Crystal	Space group	System	Functional	Remark	Result
MgGeP2	P-4m2	at 300 K	r2SCAN	-	lattice thermal conductivity 31 W/(m K); isotopically pure lattice thermal conductivity 33 W/(m K); lattice thermal conductivity in 100 nm grains 14 W/(m K); lattice thermal diffusivity 19 mm²/s; isochoric heat capacity 1.64 MJ/(m³ K); heat capacity weighted anharmonic linewidth percent of frequency 0.67
orthorhombic ZrTe$_{5}$ (zirconium telluride)	Cmcm	calculated at 600 K	r²SCAN+rVV10	-	lattice thermal conductivity 1.0 W/(m K); isotopically pure lattice thermal conductivity 1.0 W/(m K); lattice thermal conductivity in 100 nm grains 0.87 W/(m K); lattice thermal diffusivity 0.83 mm²/s; isochoric heat capacity 1.21 MJ/(m³ K); heat capacity weighted anharmonic linewidth percent of frequency 4.8
LaH3	Fm-3m	electrons	r²SCAN + SOC	The undoped crystal's own electrons and holes change the coefficient by 10 μV/K or more up to 10¹⁹ per cm³ at 300 K, up to 10²⁰ at 600 K and up to 10²⁰ at 900 K, and the second set's often at heavier doping and lower temperature too. Those values, of which some even have their sign reversed, hang on the gap, and on giving electrons and holes the same relaxation time. r2SCAN usually makes a gap too narrow. HSE06 gives these bands a gap of 0.21 eV	Seebeck coefficient at 600 K (doping 1e+18 per cm³) 12 μV/K; Seebeck coefficient at 600 K (doping 1e+19 per cm³) -54 μV/K; Seebeck coefficient at 600 K (doping 1e+20 per cm³) -272 μV/K; Seebeck coefficient at 600 K (doping 1e+21 per cm³) -167 μV/K
monoclinic RbAu(SeO$_{4}$)$_{2}$	C2/m	free holes	r²SCAN + SOC	The holes are so heavy that they may hop rather than move in bands, which the calculation assumes	Seebeck coefficient at 600 K (doping 1e+18 per cm³) 791 μV/K; Seebeck coefficient at 600 K (doping 1e+19 per cm³) 592 μV/K; Seebeck coefficient at 600 K (doping 1e+20 per cm³) 393 μV/K; Seebeck coefficient at 600 K (doping 1e+21 per cm³) 188 μV/K